Calculated properties

With HSE06 + SOC, we obtain for holes in Sr2BiAlS5 (Cmc21) a Seebeck coefficient at 600 K and a carrier concentration of 1e+18 cm⁻³ of 679 μV/K, a Seebeck coefficient at 600 K and a carrier concentration of 1e+19 cm⁻³ of 481 μV/K, a Seebeck coefficient at 600 K and a carrier concentration of 1e+20 cm⁻³ of 286 μV/K and a Seebeck coefficient at 600 K and a carrier concentration of 1e+21 cm⁻³ of 108 μV/K. Calculations on NiSrTeO$_{6}$ (P312, No. 149) (at T = 300 K) with r2SCAN+U yield a third-order force as a percentage of the second-order force for classical thermal displacements of 13, a percentage contribution of four-phonon processes to the scattering of heat-carrying phonons of 5 and a coherence contribution to lattice thermal conductivity in percent of 1. With HSE06, we obtain for ZnNiO2 (R-3m) a high-frequency dielectric constant of 4.67, a refractive index (RI) of 2.16, a Δn of 0.009, a reflectance R (hν < E$_{g}$) of 0.135 and an electronic polarisability of 4.97 Å³ per formula unit. Calculations on Ba3TiIr2O9 (P63/mmc) with r²SCAN yield an average vibrational frequency of the barium atoms of 102 1/cm, an average vibrational frequency of the titanium atoms of 256 1/cm, an average vibrational frequency of the iridium atoms of 190 1/cm and an average vibrational frequency of the oxygen atoms of 394 1/cm.